| Compound | System | Functional | Remark | Result |
|---|---|---|---|---|
| thermal ALD of Ir on Ir(111) from Ir(acac)3, then AlH3(N(CH3)3) | doses: 10 Pa for 2 s then 100 Pa for 10 s, with 5 s purges, acac: acetylacetonate | a mean-field microkinetic model on RPBE//rev-vdW-DF2 (worse than guessing on published processes) | this model missed its lab check; the model has no sink for the precursor's carbon, so any that stays limits growth; no growth of Ir, with solid IrAl favoured; that may be false, as this functional puts deposition too far uphill | net Ir atom uptake per ALD cycle at 100 °C 0.00 atoms/nm² |
| thermal IrSi ALD on IrSi(011) (Si termination, b < a < c) with Ir(CH₂CHCH₂)(CO)₃ precursor followed by SiH₂Cl₂ co-reactant | doses: 10 Pa for 2 s then 100 Pa for 10 s, with 5 s purges | a mean-field microkinetic model on optB88-vdW//rev-vdW-DF2 (worse than guessing on published processes) | this model missed its lab check; growth from the precursor alone may be false; the model has no sink for the precursor's carbon, so any that stays limits growth; unlimited, CVD-like growth from an endless supply of gas, off the film's composition, with solid C favoured | net Ir atom uptake per ALD cycle at 300 °C 16 atoms/nm²; net Si atom uptake per ALD cycle at 300 °C 0.71 atoms/nm²; net Ir atom uptake per ALD cycle at 400 °C 640 atoms/nm²; net Si atom uptake per ALD cycle at 400 °C 14 atoms/nm² |